At the DFT-r2SCAN level, CaMg30SnO32 [P4/mmm] shows an average Bader volume per Ca atom of 9.8 Å³, an average Bader volume per Mg atom of 4.6 Å³, an average Bader volume per Sn atom of 14.9 Å³ and an average Bader volume per O atom of 14.4 Å³.
According to DFT-r2SCAN, Sr2Ir3CuGe4 [P-4m2] has an average Bader volume per Sr atom of 17.1 Å³, an average Bader volume per Ir atom of 24.2 Å³, an average Bader volume per Cu atom of 14.9 Å³ and an average Bader volume per Ge atom of 16.7 Å³.